Task: estimate the PBEsol on r2SCAN geometries result for beryllium diffusion via vacancies in Ni2Si (nickel silicide) (space group Pnma, #62) (on Ni's site, paired with a vacancy of Ni, axes b < a < c) (remark: not checked against measurements).
Answer: binding energy of the solute–vacancy pair (positive values mean binding) 0.14 eV

Q: What does DFT (r2SCAN) give for the (P_S + V_Mo) complex in 2H-MoS2 (2H polytype, at the measured lattice, charge -3, C1 but nearly Cs symmetry, local vibrational mode: the 2nd highest of 2, in a phonon gap) (remark: the structure may be metastable in r2SCAN)?
A: The KE(defect P)/KE(mode) is 0.50, the mode kinetic energy fraction on S at 2.08 Å from the defect's P is 0.21, the squared amplitude of the normalized mass-weighted eigenvector on a Mo atom 2.46 Å from the defect P is 0.02 and the angle between the c axis and the displacement of the defect P atom is 90 deg.

Task: estimate the r2SCAN+rVV10 with HSE06 band edges result for Hf on Pb's site in galena (PbS) (space group Fm-3m) (in the growth that favours it most, with chemical potentials relative to the elements of -2.83 eV for Hf and 0 eV for Pb) (remark: not checked against measurements).
Answer: energy of formation for net charge +2 with the electron chemical potential at the VBM -0.96 eV and defect formation enthalpy with the Fermi energy at midgap -0.15 eV

Q: What does DFT (r2SCAN) give for wurtzite ZnO with Co on 25% of the cation sites (stress-free, one quasi-random Zn36Co12O48 cell) (remark: not checked against measurements; an electronic state is unsure)?
A: The lattice constant a is 3.236 Å and the lattice constant c is 5.210 Å.

Task: estimate the DD-PBE0 on HSE06 geometries result for Cu_Ge in diamond-cubic Ge (at the measured lattice, charge -2, spin 1/2, about Cs symmetry, nucleus: Ge with 4 Ge at 2.45 to 2.46 Å, 2.46 Å from the atom with the most spin, mean of 2 alike) (remark: probably depends on the cell's size; sensitive to the k-mesh; the isotropic part lacks core polarization).
Answer: isotropic ⁷³Ge hyperfine constant -5.86 MHz and b(⁷³Ge) (hyperfine tensor with A∥ = a + 2b) -1.44 MHz

Task: estimate the hybrid DFT (HSE06) result for the (Bi_Si + S_Si) complex in c-Si (charge 0, spin 1/2, about Cs symmetry, nucleus: Si with 1 S at 2.30 Å and 3 Si at 2.33 to 2.36 Å, 4.0 Å from the atom with the most spin) (remark: probably depends on the cell's size; the isotropic part lacks core polarization).
Answer: ²⁹Si isotropic hyperfine coupling constant -17.7 MHz and axial component b of the ²⁹Si hyperfine tensor (A∥ = a + 2b) -8.19 MHz

Task: estimate the hybrid DFT (HSE06) result for P_O in rhombohedral BaTiO3.
Answer: dNN(P–Ti) at q = -1 2.23 Å and off-center displacement of P (charge state -1) 0.07 Å

Q: What does rev-vdW-DF2 give for Rh(100) with one Rh atom 3.7 Å below the surface replaced by Pd?
A: The vertical offset of Pd above the highest atoms of the clean substrate is -3.73 Å, the Pd displacement from the ideal lattice site is 0.00 Å, the nearest-neighbor Pd–Rh distance is 2.71 Å, the Bader charge on Pd is -0.10 e and the max. host atom displacement is 0.02 Å.

Q: What does RPBE on r2SCAN geometries give for zirconium hopping between interstitial positions in Ta5N6 (tantalum nitride) (space group P63/mcm, #193) (remark: not checked against measurements; a lower path may be missing; may be a little too low, as the path may rely on the cell's periodic images)?
A: The activation energy for migration in the [001] direction is 6.21 eV, the upper bound on the migration barrier for three-dimensional diffusion is 6.62 eV, the highest saddle-point energy along the Zr diffusion path relative to bulk Zr is 6.47 eV and the activation energy for migration as a true interstitial, with no stop on a host atom's site is 14.33 eV.

Task: estimate the r2SCAN+rVV10//rev-vdW-DF2 result for SiH3Cl on Si-terminated tetragonal WSi2(112) in the presence of preadsorbed fluorine (16.9 × 10¹⁴ atoms/cm²) (1.24 nm² cell) (remark: the same calculation in rev-vdW-DF2 missed its lab check on clean surfaces; the surface itself rearranges; the layer has a lower arrangement that the search missed; may include a further rebuilding of the surface).
Answer: adsorption energy ΔE_ads (exothermic negative) -0.30 eV and adsorption energy penalty vs. the clean surface (positive = weaker binding) 0.05 eV

Task: estimate the PBEsol on rescaled r2SCAN geometries result for S_i in PtAl2 intermetallic (space group Fm-3m, #225) (most stable site, S takes a site of Pt and pushes that atom out, S next to 8 Al, host Pt displaced off the lattice sites, S taken from H2S with release of H2) (remark: not checked against measurements; the lowest interstitial has a host atom off its site, which may take a high barrier to reach; in the undisturbed crystal it would dissolve less, bind to vacancies much more strongly and perhaps move faster).
Answer: dissolution energy neglecting zero-point vibrations -0.17 eV and zero-point-corrected dissolution energy (zero-point term from r²SCAN) -0.27 eV

Q: What does DFT (PBEsol) give for wurtzite ZnO with Cd on 8.33% of the cation sites ((0001) film at -3% biaxial strain, one quasi-random Zn44Cd4O48 cell, uniform polarization reversal through the layered hexagonal structure) (remark: not checked against measurements)?
A: The energy barrier for polarization reversal is 345.3 meV per formula unit, the energy of the polarization-reversed state with respect to the starting state, for a fixed dopant arrangement is 0.0 meV per formula unit and the c-axis spontaneous polarization, half the polarization change on switching is 97.1 μC/cm².

Q: What does r2SCAN+rVV10 give for the etch step *AlF + *O + HF(g) + H2O(g) → *AlF-F + *O-H + H2O(g) (HF splitting its H-F bond over AlF and O, with H2O as the proton's relay) on a-Al2O3 with 7.2 F atoms/nm² (at a site with one Al that starts bonded to F at 1.78, O at 1.80, O at 1.88, O at 1.88 and O at 1.88 Å, 1.11 nm² cell) (remark: one patch of a glass that a learned potential made; one site of one small amorphous model; the saddle covers only a later part of the step; the surface is metastable, as it has a lower form; so low a frequency is only rough)?
A: The lower limit on the imaginary-mode frequency νi at the saddle point is 78 1/cm.

Q: What does TASK give for an O vacancy near the interface of HfO2/SiO2 on Si(001) (model 2) (3.7 Å into the amorphous HfO2 from interface 3, the second interface of SiO2 with HfO2, at a site bonded to 3 Hf) (remark: one site in one model; a metastable level in HSE06; a lower structure may be missing; the same calculation in HSE06 missed its lab check)?
A: The Et − Ev (+2/+1), Si is 0.95 eV.

Task: estimate the ωB97M-V//r2SCAN+rVV10 result for the ligand transfer O* + SOBr2 → O-SOBr* + Br*, which hands Br to a top Si atom (originally bonded to 4 O) on amorphous SiO2 with 1.4 free OH per nm² (1.45 nm² cell) (remark: not checked against measurements; a lower path may exist; one patch of a glass that a learned potential made; the barrier may be largely the molecule's release from another site; the site is in a strained three-membered ring; the surface is metastable, as it has a lower form).
Answer: forward activation barrier starting from the adsorbed reactant 2.08 eV, saddle-point energy relative to the separated reactants 1.14 eV, Eb,rev 2.36 eV and overall energy barrier (largest energy rise from any state to any later state) 2.08 eV

Q: What does DFT (r2SCAN) give for InAs (space group F-43m) (in shear on (111) along [1-10], other stresses relaxed)?
A: The ε⊥ (normal to the slip plane) at shear strain γ = 21% is -0.1 %, the ε⊥ (normal to the slip plane) at shear strain γ = 24.5% is -0.3 %, the ε⊥ (normal to the slip plane) at shear strain γ = 28% is -0.6 %, the ε⊥ (normal to the slip plane) at shear strain γ = 31.5% is -0.9 %, the ε⊥ (normal to the slip plane) at shear strain γ = 35% is -1.3 % and the ε⊥ (normal to the slip plane) at shear strain γ = 38.5% is -1.8 %.

Q: What does optB88-vdW on rev-vdW-DF2 geometries give for an ordered monolayer of the thiol C8H18S (R-SH → RS* + H*, R = octyl, H* on a surface anion) on bare tetragonal SrTiO3(001), SrO-ended (4.95 molecules per nm², 3 per cell) (remark: not checked against measurements; protons moved, so the layer isn't quite the equation's product)?
A: The reaction energy per molecule relative to the uncoated surface and gas-phase molecules (negative = favorable) is -2.05 eV.

Task: estimate the HSE06 at r2SCAN's lattice result for the (Ge_C + N_C) complex in diamond (C) (charge 0, Cs symmetry, atom: the defect's N, with 2 C and 1 Ge as neighbours).
Answer: Einstein wavenumber ν̃_E in the stiffest direction with the remaining atoms held fixed 1069 1/cm

Task: estimate the DFT (r2SCAN) result for B on Si's site next to P on Si's site in HfSiO4 (space group I41/amd) (charge 0, Cs symmetry, local vibrational mode: the 4th highest of 6, in a phonon gap).
Answer: KE(defect B)/KE(mode) 0.69, fractional contribution to the mode's kinetic energy from the largest contributor of 4 oxygen atoms 1.51 Å from the defect's boron 0.06, mode kinetic energy fraction on O at 1.51 Å from the defect B atom (2nd highest value among 4 such neighbors) 0.06, KE(O)/KE(mode) for O at 1.51 Å from defect B (3rd highest ratio of 4 such atoms) 0.03, 4th largest fractional contribution to the kinetic energy of the mode among the 4 oxygen atoms 1.51 Å from the defect's boron atom 0.03 and angle between the c axis and the displacement of the defect B atom 89 deg

Task: estimate the DFT (PBEsol) result for a free-standing 1.13 nm thick (111) film of Pt (space group Fm-3m) (5 atomic layers, with 7.5 O atoms/nm² adsorbed in an ordered layer on the top face).
Answer: DOS at EF per conductor atom 1.75 states/(eV atom)

Q: What does rev-vdW-DF2 give for a 4-atom Pt cluster on the β-Si3N4(10-10) surface with NH2 and NH groups at 4.5 and 4.5 per nm², respectively (lowest form found, unreacted with the surface) (remark: the same calculation in r2SCAN+rVV10 missed its lab check; an atom lies within the surface; rests on an intact structure that is metastable against reacting with the surface)?
A: The −E_form per atom of the adsorbed cluster, relative to isolated adatoms (positive = stable) is 1.28 eV.

Q: What does DFT (r2SCAN) give for an O atom (neighbours Zn at 1.86 Å (which has 3 O), In at 2.07 Å (5 O), In at 2.13 Å (5 O); 2.74 Å from the defect) at interstitial H (charge 0; as H on metal; nearest metals Zn at 1.8 Å, In at 2.2 Å, In at 2.8 Å, In at 3.0 Å and Zn at 3.1 Å) in amorphous In-Zn oxide (In:Zn = 5:1) (remark: a learned potential made the glass; the structure isn't a minimum in HSE06; this form is never the stable one in HSE06)?
A: The local s spin magnetization inside the PAW sphere is 0.001 electrons and the on-site p spin magnetisation within the PAW radius is 0.047 electrons.

Task: estimate the PBEsol on HSE06 geometries result for La on Zr's site next to Ti on Hf's site in HfZrO4 (space group Pc) (polar orthorhombic phase, Hf and Zr in alternate (001) planes, charge 0, spin 1/2, about C1 symmetry, nucleus: Hf with 7 O at 2.01 to 2.32 Å, 2.14 Å from the atom with the most spin) (remark: a lower, rearranged state exists; the isotropic part lacks core polarization).
Answer: A_iso(¹⁷⁷Hf) -5.46 MHz and ¹⁷⁷Hf dipolar HFC A_dip (A∥ = A_iso + 2A_dip) 2.22 MHz

Q: What does DFT-LDA give for Sc/W co-doped tetragonal ZrO2 (P42/nmc) with 12.5% Sc and 6.25% W on the cation sites (stress-free, one quasi-random Zr26Sc4W2O64 cell) (remark: the same calculation in r2SCAN+rVV10 missed its lab check)?
A: The average low-frequency dielectric constant at constant strain is 36.3, the lowest eigenvalue of the clamped static dielectric tensor is 24.5, the intermediate principal static dielectric constant (strain-clamped) is 37.5 and the maximum principal static dielectric constant, strain-clamped is 47.0.